First-principles data

PET-OMat-S (machine-learned potential) run on Sr2PtZn (R3m) finished: single-crystal elastic constant C44 = 11.73 GPa, Poisson's ratio (Voigt–Reuss–Hill average) = 0.304, longitudinal wave velocity of the polycrystalline aggregate = 3.231 km s⁻¹, transverse acoustic velocity vT in polycrystalline form = 1.714 km s⁻¹, Debye temperature from elastic constants = 175.4 K
PET-MAD-S 1.6 (machine-learned potential) run on HfZr2TiN4 (P-6m2) finished: single-crystal elastic constant C44 = 146.1 GPa, Poisson's ratio (Voigt–Reuss–Hill average) = 0.203, longitudinal wave velocity of the polycrystalline aggregate = 7.390 km s⁻¹, transverse acoustic velocity vT in polycrystalline form = 4.513 km s⁻¹, Debye temperature from elastic constants = 661.5 K
MACE-MPA-0 (machine-learned potential) run on Mg3InGe8 (R-3m) finished: single-crystal elastic constant C44 = 12.95 GPa, Poisson's ratio (Voigt–Reuss–Hill average) = 0.341, longitudinal wave velocity of the polycrystalline aggregate = 3.765 km s⁻¹, transverse acoustic velocity vT in polycrystalline form = 1.850 km s⁻¹, Debye temperature from elastic constants = 221.0 K
HSE06 run on WMo2Mn (F-43m) finished: single-crystal elastic constant C44 = 127.7 GPa, Poisson's ratio (Voigt–Reuss–Hill average) = 0.289, longitudinal wave velocity of the polycrystalline aggregate = 6.182 km s⁻¹, transverse acoustic velocity vT in polycrystalline form = 3.368 km s⁻¹, Debye temperature from elastic constants = 460.5 K
PET-MAD-S 1.6 (machine-learned potential) run on Ta2PtAg3 (R-3m) finished: single-crystal elastic constant C44 = 61.24 GPa, Poisson's ratio (Voigt–Reuss–Hill average) = 0.341, longitudinal wave velocity of the polycrystalline aggregate = 4.369 km s⁻¹, transverse acoustic velocity vT in polycrystalline form = 2.146 km s⁻¹, Debye temperature from elastic constants = 278.4 K
PET-OMAD-S (machine-learned potential) run on K2H2S (I4/mmm) finished: single-crystal elastic constant C44 = 7.85 GPa, Poisson's ratio (Voigt–Reuss–Hill average) = 0.272, longitudinal wave velocity of the polycrystalline aggregate = 4.526 km s⁻¹, transverse acoustic velocity vT in polycrystalline form = 2.533 km s⁻¹, Debye temperature from elastic constants = 311.5 K
MACE-MPA-0 (machine-learned potential) run on Li2CaTiO4 (I-42m) finished: single-crystal elastic constant C44 = 39.48 GPa, Poisson's ratio (Voigt–Reuss–Hill average) = 0.337, longitudinal wave velocity of the polycrystalline aggregate = 5.941 km s⁻¹, transverse acoustic velocity vT in polycrystalline form = 2.947 km s⁻¹, Debye temperature from elastic constants = 433.4 K
LDA+U run on Lu2VAsO8 (I-4m2) finished: single-crystal elastic constant C44 = 60.74 GPa, max. Γ phonon freq. (computed cell) = 922.8 cm-1, Poisson's ratio (Voigt–Reuss–Hill average) = 0.326, longitudinal wave velocity of the polycrystalline aggregate = 6.003 km s⁻¹, transverse acoustic velocity vT in polycrystalline form = 3.051 km s⁻¹, Debye temperature from elastic constants = 442.2 K
PET-MAD-S 1.6 (machine-learned potential) run on Mg4S2SeTe (P4mm) finished: single-crystal elastic constant C44 = 38.07 GPa, Poisson's ratio (Voigt–Reuss–Hill average) = 0.232, longitudinal wave velocity of the polycrystalline aggregate = 5.281 km s⁻¹, transverse acoustic velocity vT in polycrystalline form = 3.120 km s⁻¹, Debye temperature from elastic constants = 373.5 K
SevenNet-l3i5 (machine-learned potential) run on SrTaNO2 (P4mm) finished: single-crystal elastic constant C44 = 82.85 GPa, Poisson's ratio (Voigt–Reuss–Hill average) = 0.264, longitudinal wave velocity of the polycrystalline aggregate = 5.549 km s⁻¹, transverse acoustic velocity vT in polycrystalline form = 3.143 km s⁻¹, Debye temperature from elastic constants = 434.6 K
PET-MAD-S 1.6 (machine-learned potential) run on mercuric fluorosilicate (R-3) finished: single-crystal elastic constant C44 = 20.37 GPa, Poisson's ratio (Voigt–Reuss–Hill average) = 0.321, longitudinal wave velocity of the polycrystalline aggregate = 2.880 km s⁻¹, transverse acoustic velocity vT in polycrystalline form = 1.479 km s⁻¹, Debye temperature from elastic constants = 212.4 K
PBEsol run on Mg2Hg3STe4 (R3m) finished: single-crystal elastic constant C44 = 10.10 GPa, Poisson's ratio (Voigt–Reuss–Hill average) = 0.366, longitudinal wave velocity of the polycrystalline aggregate = 3.036 km s⁻¹, transverse acoustic velocity vT in polycrystalline form = 1.394 km s⁻¹, Debye temperature from elastic constants = 147.1 K
PET-MAD-S 1.6 (machine-learned potential) run on In7P3As3Sb (R3m) finished: single-crystal elastic constant C44 = 22.37 GPa, Poisson's ratio (Voigt–Reuss–Hill average) = 0.306, empirical-model Hv = 3.830 GPa, longitudinal wave velocity of the polycrystalline aggregate = 4.159 km s⁻¹, transverse acoustic velocity vT in polycrystalline form = 2.198 km s⁻¹, Debye temperature from elastic constants = 240.7 K
PET-OMAD-S+D3(BJ) (machine-learned potential) run on YAgSe2 (P-3m1) finished: single-crystal elastic constant C44 = 22.51 GPa, Poisson's ratio (Voigt–Reuss–Hill average) = 0.334, longitudinal wave velocity of the polycrystalline aggregate = 3.949 km s⁻¹, transverse acoustic velocity vT in polycrystalline form = 1.973 km s⁻¹, Debye temperature from elastic constants = 235.2 K
HSE06 run on Hf2MnPd (Fm-3m) finished: single-crystal elastic constant C44 = 69.55 GPa, Poisson's ratio (Voigt–Reuss–Hill average) = 0.316, longitudinal wave velocity of the polycrystalline aggregate = 4.472 km s⁻¹, transverse acoustic velocity vT in polycrystalline form = 2.321 km s⁻¹, Debye temperature from elastic constants = 301.0 K
PET-MAD-S 1.6 (machine-learned potential) run on LuScSe2 (R-3m) finished: single-crystal elastic constant C44 = 66.95 GPa, Poisson's ratio (Voigt–Reuss–Hill average) = 0.297, longitudinal wave velocity of the polycrystalline aggregate = 4.345 km s⁻¹, transverse acoustic velocity vT in polycrystalline form = 2.335 km s⁻¹, Debye temperature from elastic constants = 280.2 K